Simulation summary

With r2SCANh, we obtain for Ga2PbO4 in Ama2, no. 40 (remark: without LO-TO splitting) a top optical phonon of 799 cm-1.